| crystal | symmetry | theory | remark | dissociative adsorption barrier of gas-phase H2O (r2SCAN) [eV] |
|---|---|---|---|---|
| Y2Ni7Pt48Zn7 (1 1 1) | Fm-3m, #225 | r²SCAN | on the YPt12Zn3 side of (111), with the saddle 0.57 eV below the gas | 0.00 |